With PET-OMAD-S (machine-learned potential), we obtain for a neutral lanthanum vacancy defect (VLa) in Ga3Ru2La in P6/mmm (36-atom supercell, elemental reference states) a formation energy of 2.88 eV.
With PBEsol+DMFT, we obtain for a chlorine atom occupying a fluorine lattice site (ClF) in CuKF3 in Pm-3m (doped with 8.33% chlorine) a largest lasting moment of a d shell in the paramagnet of 0.961 μB and a largest instantaneous moment of a d shell of 0.983 μB.
Calculations on Zn substituting for Cr in Na3CrH6 in R-3 (1 in 7) with optPBE-vdW yield a computed widest gap near the Fermi level of 1.386 eV and a computed gap between filled and empty levels of 0.241 eV.
With DFT-PBEsol, we obtain for a boron atom occupying a nitrogen lattice site (BN) (next to 4 Ti and 2 Zr) in Ti3Zr2HfN6 in P2/m (substituted fraction x = 1/12) a density of states within about 0.4 eV of the Fermi level of 0.384 states/eV per atom.